Relaxed structures from a DFT study of cyclo[CCCH2CH2CCCHCH] adsorbed on Ir(100)

They can include metastable forms and reference structures, such as a clean host or a free molecule. Learned potentials proposed many of the starting structures, and made any amorphous part.

A slab (C8H6Ir80), relaxed in rev-vdW-DF2 with the first 48 atoms held:
94
Lattice="10.9144 0 0 0 10.9144 0 0 0 25" pbc="T T F"
Ir 0 0 6
Ir 2.729 0 6
Ir 5.457 0 6
Ir 8.186 0 6
Ir 0 2.729 6
Ir 2.729 2.729 6
Ir 5.457 2.729 6
Ir 8.186 2.729 6
Ir 0 5.457 6
Ir 2.729 5.457 6
Ir 5.457 5.457 6
Ir 8.186 5.457 6
Ir 0 8.186 6
Ir 2.729 8.186 6
Ir 5.457 8.186 6
Ir 8.186 8.186 6
Ir 1.364 1.364 7.929
Ir 4.093 1.364 7.929
Ir 6.822 1.364 7.929
Ir 9.55 1.364 7.929
Ir 1.364 4.093 7.929
Ir 4.093 4.093 7.929
Ir 6.822 4.093 7.929
Ir 9.55 4.093 7.929
Ir 1.364 6.822 7.929
Ir 4.093 6.822 7.929
Ir 6.822 6.822 7.929
Ir 9.55 6.822 7.929
Ir 1.364 9.55 7.929
Ir 4.093 9.55 7.929
Ir 6.822 9.55 7.929
Ir 9.55 9.55 7.929
Ir 0 0 9.859
Ir 2.729 0 9.859
Ir 5.457 0 9.859
Ir 8.186 0 9.859
Ir 0 2.729 9.859
Ir 2.729 2.729 9.859
Ir 5.457 2.729 9.859
Ir 8.186 2.729 9.859
Ir 0 5.457 9.859
Ir 2.729 5.457 9.859
Ir 5.457 5.457 9.859
Ir 8.186 5.457 9.859
Ir 0 8.186 9.859
Ir 2.729 8.186 9.859
Ir 5.457 8.186 9.859
Ir 8.186 8.186 9.859
Ir 1.362 1.362 11.82
Ir 4.089 1.361 11.802
Ir 6.824 1.36 11.802
Ir 9.554 1.366 11.818
Ir 1.361 4.089 11.814
Ir 4.088 4.095 11.802
Ir 6.824 4.095 11.803
Ir 9.55 4.095 11.823
Ir 1.366 6.819 11.821
Ir 4.094 6.826 11.818
Ir 6.823 6.822 11.822
Ir 9.54 6.812 11.822
Ir 4.09 9.548 11.82
Ir 6.817 9.547 11.814
Ir 1.375 9.561 11.815
Ir 9.548 9.552 11.821
Ir 2.744 0.015 13.64
Ir 5.441 0.006 13.632
Ir 8.134 0.05 13.639
Ir 0 2.729 13.641
Ir 2.735 2.713 13.632
Ir 5.457 2.728 13.627
Ir 8.179 2.739 13.632
Ir 2.779 5.405 13.639
Ir 8.168 5.439 13.646
Ir 5.467 5.45 13.632
Ir 5.457 8.186 13.641
Ir 10.875 0.018 13.717
Ir 0.042 5.428 13.713
Ir 2.746 8.147 13.717
Ir 8.156 8.228 13.713
Ir 0.017 8.203 13.779
C 0.466 6.694 15.258
C 1.502 7.704 15.287
C 9.423 8.654 15.258
C 10.433 9.689 15.287
C 10.347 6.66 16.323
C 9.388 7.621 16.323
C 1.566 8.642 16.498
H 2.553 9.124 16.518
C 0.458 9.752 16.497
H 0.943 10.738 16.514
H 10.38 5.868 17.076
H 8.596 7.656 17.076
H 1.476 8.033 17.413
H 10.764 9.665 17.413

A slab (C8H6Ir80), relaxed in rev-vdW-DF2 with the first 48 atoms held:
94
Lattice="10.9144 0 0 0 10.9144 0 0 0 25" pbc="T T F"
Ir 0 0 6
Ir 2.729 0 6
Ir 5.457 0 6
Ir 8.186 0 6
Ir 0 2.729 6
Ir 2.729 2.729 6
Ir 5.457 2.729 6
Ir 8.186 2.729 6
Ir 0 5.457 6
Ir 2.729 5.457 6
Ir 5.457 5.457 6
Ir 8.186 5.457 6
Ir 0 8.186 6
Ir 2.729 8.186 6
Ir 5.457 8.186 6
Ir 8.186 8.186 6
Ir 1.364 1.364 7.929
Ir 4.093 1.364 7.929
Ir 6.822 1.364 7.929
Ir 9.55 1.364 7.929
Ir 1.364 4.093 7.929
Ir 4.093 4.093 7.929
Ir 6.822 4.093 7.929
Ir 9.55 4.093 7.929
Ir 1.364 6.822 7.929
Ir 4.093 6.822 7.929
Ir 6.822 6.822 7.929
Ir 9.55 6.822 7.929
Ir 1.364 9.55 7.929
Ir 4.093 9.55 7.929
Ir 6.822 9.55 7.929
Ir 9.55 9.55 7.929
Ir 0 0 9.859
Ir 2.729 0 9.859
Ir 5.457 0 9.859
Ir 8.186 0 9.859
Ir 0 2.729 9.859
Ir 2.729 2.729 9.859
Ir 5.457 2.729 9.859
Ir 8.186 2.729 9.859
Ir 0 5.457 9.859
Ir 2.729 5.457 9.859
Ir 5.457 5.457 9.859
Ir 8.186 5.457 9.859
Ir 0 8.186 9.859
Ir 2.729 8.186 9.859
Ir 5.457 8.186 9.859
Ir 8.186 8.186 9.859
Ir 1.367 1.373 11.794
Ir 4.09 1.379 11.798
Ir 6.832 1.371 11.807
Ir 9.543 1.363 11.829
Ir 1.361 4.097 11.804
Ir 4.094 4.099 11.82
Ir 6.813 4.092 11.836
Ir 9.541 4.091 11.826
Ir 1.361 6.817 11.804
Ir 4.094 6.816 11.82
Ir 6.813 6.823 11.836
Ir 9.541 6.823 11.826
Ir 1.367 9.541 11.794
Ir 4.09 9.536 11.798
Ir 6.832 9.543 11.807
Ir 9.543 9.551 11.829
Ir 0.086 0 13.614
Ir 2.741 0 13.61
Ir 0.017 2.737 13.638
Ir 2.711 2.729 13.633
Ir 0 5.457 13.635
Ir 2.718 5.457 13.633
Ir 8.184 5.457 13.649
Ir 0.017 8.178 13.638
Ir 2.711 8.185 13.633
Ir 5.471 0 13.67
Ir 5.417 2.708 13.724
Ir 8.159 2.752 13.734
Ir 5.44 5.457 13.655
Ir 5.417 8.206 13.724
Ir 8.159 8.162 13.734
Ir 8.379 0.001 13.91
C 5.992 1.334 15.219
C 7.436 1.463 15.193
C 7.436 9.451 15.192
C 5.993 9.581 15.219
C 8.422 0.722 15.968
C 8.422 10.193 15.968
H 9.307 1.229 16.363
H 9.307 9.686 16.363
C 5.311 0.797 16.472
H 4.27 1.145 16.497
H 4.271 9.768 16.498
C 5.312 10.118 16.472
H 5.82 1.177 17.374
H 5.823 9.738 17.374

A slab (C8H6Ir80), relaxed in rev-vdW-DF2 with the first 48 atoms held:
94
Lattice="10.9144 0 0 0 10.9144 0 0 0 25" pbc="T T F"
Ir 0 0 6
Ir 2.729 0 6
Ir 5.457 0 6
Ir 8.186 0 6
Ir 0 2.729 6
Ir 2.729 2.729 6
Ir 5.457 2.729 6
Ir 8.186 2.729 6
Ir 0 5.457 6
Ir 2.729 5.457 6
Ir 5.457 5.457 6
Ir 8.186 5.457 6
Ir 0 8.186 6
Ir 2.729 8.186 6
Ir 5.457 8.186 6
Ir 8.186 8.186 6
Ir 1.364 1.364 7.929
Ir 4.093 1.364 7.929
Ir 6.822 1.364 7.929
Ir 9.55 1.364 7.929
Ir 1.364 4.093 7.929
Ir 4.093 4.093 7.929
Ir 6.822 4.093 7.929
Ir 9.55 4.093 7.929
Ir 1.364 6.822 7.929
Ir 4.093 6.822 7.929
Ir 6.822 6.822 7.929
Ir 9.55 6.822 7.929
Ir 1.364 9.55 7.929
Ir 4.093 9.55 7.929
Ir 6.822 9.55 7.929
Ir 9.55 9.55 7.929
Ir 0 0 9.859
Ir 2.729 0 9.859
Ir 5.457 0 9.859
Ir 8.186 0 9.859
Ir 0 2.729 9.859
Ir 2.729 2.729 9.859
Ir 5.457 2.729 9.859
Ir 8.186 2.729 9.859
Ir 0 5.457 9.859
Ir 2.729 5.457 9.859
Ir 5.457 5.457 9.859
Ir 8.186 5.457 9.859
Ir 0 8.186 9.859
Ir 2.729 8.186 9.859
Ir 5.457 8.186 9.859
Ir 8.186 8.186 9.859
Ir 1.362 1.37 11.819
Ir 4.089 1.361 11.803
Ir 6.825 1.354 11.802
Ir 9.554 1.36 11.816
Ir 1.346 4.102 11.824
Ir 4.083 4.095 11.801
Ir 6.831 4.101 11.809
Ir 9.55 4.091 11.812
Ir 1.362 6.818 11.83
Ir 4.089 6.823 11.811
Ir 6.818 6.817 11.807
Ir 9.542 6.813 11.817
Ir 4.098 9.55 11.817
Ir 6.829 9.533 11.822
Ir 9.548 9.55 11.832
Ir 1.382 9.569 11.798
Ir 2.749 0.02 13.64
Ir 5.444 0.005 13.632
Ir 8.134 0.05 13.647
Ir 2.734 2.717 13.633
Ir 5.454 2.725 13.627
Ir 8.172 2.724 13.629
Ir 10.909 2.732 13.642
Ir 2.778 5.406 13.645
Ir 5.452 5.443 13.628
Ir 8.15 5.421 13.646
Ir 5.458 8.179 13.637
Ir 10.889 0.049 13.74
Ir 2.78 8.155 13.724
Ir 0.098 8.286 13.724
Ir 0 5.412 13.786
Ir 8.131 8.183 13.77
C 0.523 6.741 15.18
C 9.442 8.71 15.165
C 1.523 7.744 15.3
C 10.45 9.699 15.311
C 10.149 6.378 15.747
C 9.09 7.419 15.738
H 10.075 5.597 16.511
H 8.303 7.339 16.494
C 1.567 8.657 16.522
H 2.511 9.218 16.499
C 0.372 9.669 16.588
H 0.767 10.674 16.787
H 1.579 8.032 17.431
H 10.619 9.405 17.425
